Computed values

orthorhombic Ta-Mn-Pt compound TaMnPt₂ (Fmmm, #69)
functional: OFR2
net spin moment: 0.75 μB/atom

rhombohedral calcium rhenium fluoride (CaReF₆) (R3̄, #148), (112̄0)-plane biaxial strain: +2%
functional: PBEsol+SOC
net spin moment: 0.36 μB/atom

Fe3Si (Fm-3m), -0.8% uniaxial strain along [001]
functional: MVS
net spin moment: 1.79 μB/atom
measured: unstrained Fe3Si (D0_3 (AlFe3 type), Fm-3m): saturation moment per atom = 1.21 μB (6.5 K)

FeC2N2S2 (P-1)
functional: rVV10
net spin moment: 0.00 μB/atom

orthorhombic Mn-Fe-In-Ga compound Mn₂Fe₂In₃Ga (Fmmm, #69)
functional: MS-PBEl
remark: not the ground state
net spin moment: 1.43 μB/atom

orthorhombic iron bromide (FeBr₄) (Cmmm, #65)
functional: SCAN+rVV10
net spin moment: 0.00 μB/atom

pyrochlore Lu₂V₂O₇, at 3 GPa
functional: r2SCAN-L
net spin moment: 0.18 μB/atom
measured: Lu2V2O7 (pyrochlore, Fd-3m) at ambient pressure: saturation moment per atom = 0.169 μB (4.2 K)

rhombohedral silver ruthenium bromide (Ag₂RuBr₆) (R3̄, #148)
functional: r²SCAN
net spin moment: 0.22 μB/atom

Fe2O5 (C2/m), on the lattice of Ru2O5
functional: LDA
net spin moment: 0.65 μB/atom

Zr5Cr (Cmmm)
functional: AM05
net spin moment: 0.26 μB/atom

trigonal hafnium iron sulfide (HfFe₅S₆) (P3̄1m, #162)
functional: r²SCAN
remark: not the ground state
net spin moment: 0.50 μB/atom

trigonal NaFeO₆Br (P312, #149)
functional: GGA-PBEsol
net spin moment: 0.22 μB/atom